Simulation summary

With HSE06 on r2SCAN geometries, we obtain for a Zn atom (bonded to 4 O at 1.92 to 2.03 Å) in amorphous Ga-Zn oxide (Ga:Zn = 1:2) (defect-free, quenched sample 4) (remark: such values missed their lab check; a learned potential made the glass; the sign means little, as η is near 1) a ⁶⁷Zn NMR quadrupolar coupling parameter C_Q of 17.5 MHz.
With LAK + Landauer transport, we obtain for interstitial C at the asymmetric 35.4° grain boundary (1 -4 1)/(-11 -4 5) (Σ27) in fcc Ir (site ranked 3 of 148 from the most stable by a learned potential, 1.06 solute atoms per nm²) (remark: the same calculation in r2SCAN missed its lab check on pure metals' clean boundaries; the solute changed the boundary's structure) a change in specific resistance relative to the clean grain boundary of 0.063 fΩ m², a RA product of 0.712 fΩ m², a mean electron reflectivity seen from the (1 -4 1) grain of 59.1 %, a mean electron reflectivity seen from the (-11 -4 5) grain of 58.4 % and a Landauer conductance per unit area of 0.8257 ×10¹⁵ S/m².
Calculations on the reaction Ru(acac)2(CO)2* + O* → Ru(acac)(CO)2* + CH3C(O)2CHC(CH3)O* on Ru(10-11) (acac: acetylacetonate) with RPBE//rev-vdW-DF2 (remark: the saddle is only one stage's, and another may be higher; the barrier may be far too high, as the path may not begin at the reactant's lowest pose; DFT didn't follow the whole path) yield an activation barrier from reactants adsorbed at infinite separation of 1.60 eV.
Calculations on substitutional chromium on the hafnium site in ordered Hf0.5Zr0.5O2 in Pc (polar orthorhombic phase, Hf and Zr in alternate (001) planes, charge +1, spin 1/2, about C1 symmetry, nucleus: O with 2 Zr at 2.12 to 2.39 Å, 1 Cr at 2.13 Å and 1 Hf at 2.26 Å, 2.13 Å from the atom with the most spin) with HSE06 (remark: may be spin-contaminated) yield a ¹⁷O Fermi contact term of 2.39 MHz, a uniaxial hyperfine constant b of the oxygen-17 nucleus (A∥ = a + 2b) of 2.74 MHz, an electric quadrupole interaction constant eQV_zz/h of O-17 of -2.46 MHz, an electric field gradient asymmetry parameter of 0.47, an atomic spin population (Voronoi partitioning) of -0.002 electrons and a PAW-sphere p spin population of the atom of -0.007 electrons.
Calculations on an ordered monolayer of the carboxylic acid C7H6O2 (R-COOH → RCOO* + ½ H2, R = phenyl) on clean tungsten (110) surface (4.04 × 10¹⁴ molecules/cm², 2 per cell) with rev-vdW-DF2 (remark: this kind of calculation missed its lab check; such changes were mostly too negative; a carboxylate has bent over, and binds through its carbon too; a ring has leant over, and binds through its carbons) yield a work function shift ΔΦ on coating of -1.57 eV.
With r2SCAN+rVV10, we obtain for the band of the N-C stretch of CH3 bonded to N (mixed with the C-C stretch of CH3 bonded to C; one mode per cell) at the reacting site after the step (O)2Hf(NEtMe)2* + H2O → (O)2Hf(NEtMe)(OH)* + HNEtMe (earlier: Hf(NEtMe)4 binds at O-H and loses NEtMe as HNEtMe, then the grafted group loses NEtMe as HNEtMe to another O-H) on amorphous SiO2 surface model (OH coverage = 4.1 nm⁻²) (cell area 1.5 nm²) (remark: such values missed their lab check in r2SCAN+rVV10; one small patch, and a learned potential made the glass; the product may have lower forms) a harmonic vibrational wavenumber ν̃ of 1000 cm-1.
Calculations on the band of the skeletal bend at C bonded to C and three F (mixed with the symmetric C-F stretch of CF bonded to C and two F; skeletal bend at C bonded to C and two O; the highest in wavenumber of 4 such; one mode per cell) at the reacting site after the step OH* + CF3COOH → O2CCF3* + H2O on hydroxylated monoclinic HfO2(-111) with terminal and bridging OH densities of 2.3 and 2.3 nm⁻² respectively (cell area 1.3 nm²) with r2SCAN+rVV10 (remark: such values missed their lab check in r2SCAN+rVV10; the product may have lower forms) yield a harmonic vibrational wavenumber ν̃ of 720 cm-1 and a harmonic wavenumber ν̃ of the deuterated analogue (D instead of H) of 720 cm-1.
Calculations on the second transition state (TS2) in the mechanism by which HCl cleaves the Ga–P bond of GaCl2(H2O)-PH2 (a cluster representing GaP) in water (3 further explicit waters, etchant at 1 mol/L, its parts already together, a path on which the metal first binds the new group; at this point: Ga-Cl forms) with ωB97M-V/SMD//B3LYP-D4 (remark: the vibrations don't confirm a saddle) yield a Wiberg bond index of the forming Ga–Cl bond of 0.37.
With rev-vdW-DF2, we obtain for solid C3H6NSb (SMILES [CH3][Sb]([CH3])[C]#N) (C2/c molecular crystal with 4 formula units in the primitive unit cell) (remark: this method missed its lab check on differences between like compounds; this functional's sublimation energies depend on the pseudopotentials) a static sublimation energy without vibrational contributions of 88.5 kJ mol⁻¹, a molar enthalpy of sublimation at T = 298 K of 84.0 kJ mol⁻¹, an intermolecular cohesive energy (molecules fixed in their crystal conformation) of 97.5 kJ mol⁻¹ and a conformational energy change from the in-crystal to the relaxed gas-phase geometry of -9.0 kJ mol⁻¹.
Calculations on an O atom (bonded to 3 Ga; 3.33 Å from the defect) at an O vacancy (charge +2; the missing O was bonded to 3 Ga; nearest metals Ga at 1.9 Å, Ga at 1.9 Å, Ga at 2.0 Å, Ga at 3.5 Å and Ga at 3.6 Å) in amorphous In-Ga mixed oxide with a molar In-to-Ga ratio of 1:5 with r2SCAN (remark: such values missed their lab check; a learned potential made the glass) yield a ¹⁷O C_Q of 5.19 MHz and a quadrupolar asymmetry parameter ηQ of 0.39.
With r2SCAN+rVV10, we obtain for (0001)-oriented wurtzite Al0.86B0.14N between shorted (111)-oriented molybdenum electrodes (8-cation-layer monodomain film, minority cations ordered in zigzag chains, sharp interfaces, bcc Mo electrodes strained to the film lattice) (remark: not checked against measurements) a min. principal electrode strain for lattice matching to the film (tensile > 0) of 4.2 % and a higher principal epitaxial strain of the electrode on the film (tensile positive) of 4.5 %.
With binary-encounter-Bethe (BEB) theory on Hartree-Fock orbitals with an ωB97M-V threshold, we obtain for gaseous NH2Cl (name: chloroamine) (remark: this method missed its lab check) a maximum total electron-impact ionization cross section of 5.80 Å².